(101) surface of α-cristobalite SiO2 with 4.9 Q³ silanols per nm², reaction Ga-O-H* + TiCl4 → Ga-O-TiCl3* + HCl (next cycle's ligand exchange; following O-H* + GaMe3 → O-GaMe2* + CH4 and then O-GaMe2* + H2O → O-GaMe(OH)* + CH4 and then O-GaMe(OH)* + H2O → O-Ga(OH)2* + CH4; the grafted Ga is bonded to one O and one OH of the surface), 1.63 nm² surface cell by rev-vdW-DF2//r2SCAN+rVV10 (remark: r2SCAN+rVV10 missed its lab check on barriers; the starting surface has a lower form) => activation energy from the adsorbed state 0.64 eV, ETS relative to the separated reactants -0.30 eV, ΔE‡_rev (adsorbed products → TS) 0.32 eV, overall kinetic barrier (largest E_later − E_earlier over all pairs of states, counting desorption) 0.64 eV